{"compound": "SiOCH model surface of methylated a-SiO2 (2.8 Si-CH3/nm², 1.4 OH/nm²)", "system": "reaction O-H* + Si(OH)(OtBu)3 → O-Si(OH)(OtBu)2* + tBuOH (Si(OH)(OtBu)3 = tris(tert-butoxy)(hydroxy)silane), 10 Pa gas pressure, 1.45 nm² cell", "method": "transition-state theory on ωB97M-V//r2SCAN+rVV10", "remark": "r2SCAN+rVV10 missed its lab check on sticking probabilities; one patch of a glass that a learned potential made; the slab may have a lower form", "log10 of the net rate per site in s⁻¹ at 150 °C, ignoring competing reactions": -5.2, "log10 of the net rate per site in s⁻¹ at 250 °C, ignoring competing reactions": -5.0, "log10 of the net rate per site in s⁻¹ at 350 °C, ignoring competing reactions": -4.9, "log10 of the net rate per site in s⁻¹ at 450 °C, ignoring competing reactions": -4.8}